{"formula": "Si₄GeC₃", "sg": "P4̄3m", "xc": "LDA", "remark": "doubtful", "mean density of states in a window of roughly ±0.4 eV centred on EF [states/eV per atom]": 0.115}
{"formula": "titanium chromium nitride Ti₃CrN₄", "sg": "P4/mmm", "case": "C_N (next to 1 Cr and 5 Ti), substituted fraction x = 1/16", "xc": "PBEsol", "mean density of states in a window of roughly ±0.4 eV centred on EF [states/eV per atom]": 0.425, "M_tot per cell [Bohr magnetons]": 0.051, "largest single-site spin moment (m_max) [Bohr magnetons]": 2.167}
{"formula": "gallium aluminum arsenide GaAl₂As₃", "sg": "C2/m", "case": "Pb_Al, substituted fraction x = 1/10", "xc": "PBE", "mean density of states in a window of roughly ±0.4 eV centred on EF [states/eV per atom]": 0.420}
{"formula": "WMoTe4", "sg": "P21/m", "xc": "optB88-vdW", "mean density of states in a window of roughly ±0.4 eV centred on EF [states/eV per atom]": 0.334}
{"formula": "HfTaSe4", "sg": "P-3m1", "case": "neutral Hf-on-Ta antisite, 24-atom cell", "xc": "rev-vdW-DF2", "mean density of states in a window of roughly ±0.4 eV centred on EF [states/eV per atom]": 0.335}
{"formula": "SrCaCu2O4", "sg": "P4/mmm", "xc": "PBEsol", "mean density of states in a window of roughly ±0.4 eV centred on EF [states/eV per atom]": 0.186}
{"formula": "Ti₃Co₃GeSi₂", "sg": "P6̄2m", "case": "Sb_Si, Sb doping level: 16.7%", "xc": "LDA", "mean density of states in a window of roughly ±0.4 eV centred on EF [states/eV per atom]": 0.778}
{"formula": "Pt4S3Se5", "sg": "P3m1", "case": "Sb substituting for Pt (site 4 of 4), 1 in 12", "xc": "optB88-vdW", "mean density of states in a window of roughly ±0.4 eV centred on EF [states/eV per atom]": 0.214}
{"formula": "CaTaFe₄ intermetallic", "sg": "F4̄3m", "xc": "LDA", "mean density of states in a window of roughly ±0.4 eV centred on EF [states/eV per atom]": 0.991, "degree of spin polarisation around EF [%]": -7.19, "largest single-site spin moment (m_max) [Bohr magnetons]": 1.488}
{"formula": "Al₃As₃N₈", "sg": "Pm", "xc": "PBE+D3(BJ)", "mean density of states in a window of roughly ±0.4 eV centred on EF [states/eV per atom]": 0.053}
{"formula": "Sc3GaC", "sg": "Pm-3m", "xc": "PBE", "mean density of states in a window of roughly ±0.4 eV centred on EF [states/eV per atom]": 0.318}
{"formula": "titanium(IV) selenide", "case": "Sc_Ti in a sheet, Sc doping level: 25%", "xc": "LDA", "mean density of states in a window of roughly ±0.4 eV centred on EF [states/eV per atom]": 0.369}
{"formula": "HfZrTiN3", "sg": "P3m1", "case": "neutral Zr vacancy, 24-atom cell", "xc": "MS2", "mean density of states in a window of roughly ±0.4 eV centred on EF [states/eV per atom]": 0.302}
{"formula": "yttrium monofluoride", "case": "two-dimensional (2D) nanosheet", "xc": "PBEsol", "remark": "doubtful", "mean density of states in a window of roughly ±0.4 eV centred on EF [states/eV per atom]": 1.084}
{"formula": "HfTiSe₂Te₂", "sg": "P3m1", "case": "As_Se (next to 3 Hf), As doping level: 25%", "xc": "PBE", "mean density of states in a window of roughly ±0.4 eV centred on EF [states/eV per atom]": 0.401}
{"formula": "InBTeF₄", "sg": "F4̄3m", "case": "Te_In⁰, 28-site supercell", "xc": "PW91", "remark": "doubtful: the average over energy may be far from the value at the Fermi level itself, and can even change the other way", "mean density of states in a window of roughly ±0.4 eV centred on EF [states/eV per atom]": 0.204}